First-principles data

Compound  Space group  Theory  Result
HfZr2Ru5Si2  P4/mbm  r²SCAN  unscreened Drude plasma energy 1.53 eV; smallest principal Drude plasma energy ħω_p 1.24 eV; lowest plasmon frequency 20.79 eV; αs (opaque sample) 48 %; fraction of daylight transmitted by a 10-nm-thick film 18 %; hyperbolic window width 0.00 eV
CaAu2In2  P21/m  r²SCAN  ΔEf -0.56 eV atom⁻¹
monoclinic BaNiRuO6  C2, monoclinic  r²SCAN  average spin moment per Ni atom including induced moments 0.89 μ_B; average spin moment per Ru atom including induced moments 0.75 μ_B
orthorhombic Zr7In3N2  Cmmm, orthorhombic  r²SCAN  elastic constant C11 237 GPa; elastic constant C12 86.1 GPa; elastic constant C13 106 GPa; elastic constant C22 177 GPa; elastic constant C23 77.4 GPa; elastic constant C33 242 GPa
monoclinic Zr6CP2  C2/m, monoclinic  r²SCAN  elastic constant C11 192 GPa; elastic constant C12 98.6 GPa; elastic constant C13 94.4 GPa; elastic constant C22 257 GPa; elastic constant C23 101 GPa; elastic constant C33 242 GPa
orthorhombic Y2Au3Zn2  Cmcm, orthorhombic  r²SCAN  DOS at the Fermi level 0.51 per eV per atom
orthorhombic Hf4Zn3Al  Pmm2, orthorhombic  r²SCAN  lightness (L*) 72; CIELAB a* 2; CIE 1976 b* coordinate 5; chroma in the CIE L*a*b* colour space 5
orthorhombic Cr3RhB3  Cmcm, orthorhombic  r²SCAN  Vzz(Rh) 6.99 ×10²¹ V/m²; rhodium electric field gradient (EFG) asymmetry parameter 0.66